DFT results

| Compound | Symmetry | Functional | Result |
|---|---|---|---|
| Ca2 Mn1 Ni1 O6 | P312 | r2SCAN+U | volume per atom 12.4 Å^3/atom |
| delafossite AgScO$_2$ | R$\bar{3}$m | DFT-r2SCAN | mean Bader effective charge Q$_B$ of Ag 0.52 e; mean Bader effective charge Q$_B$ of Sc 2.09 e; mean Bader effective charge Q$_B$ of O -1.31 e |
| SnOF2 | Pca21 | r2SCAN+rVV10 | bulk modulus of elasticity 56.4 GPa |
| Y5Te2 | C2/c | r2SCAN+rVV10 | minimum yttrium–tellurium bond distance d$_{min}$ 3.03 Å |
| Ag2 Ba3 Zn4 | C2/m | DFT-r2SCAN | C46 -0.5 GPa |
| Ba2 Fe2 Li1 N3 | C2/c | DFT-r2SCAN | average volume of lithium atoms by Bader partitioning 3.6 Å³; average volume of barium atoms by Bader partitioning 26.1 Å³; average volume of iron atoms by Bader partitioning 15.8 Å³; average volume of nitrogen atoms by Bader partitioning 16.6 Å³ |
| Ni2 Si2 Zr1 | I4/mmm | DFT-r2SCAN | shear modulus G 89.6 GPa; tensile modulus 231 GPa; lateral contraction ratio ν 0.29; density 6.48 g/cc; bulk modulus of elasticity 183 GPa; universal anisotropy factor A$_U$ 0.19 |
| half-Heusler TiNiSb | - | DFT-r2SCAN | average volume of titanium atoms by Bader partitioning 11.3 Å³; average volume of nickel atoms by Bader partitioning 15.2 Å³; average volume of antimony atoms by Bader partitioning 25.3 Å³ |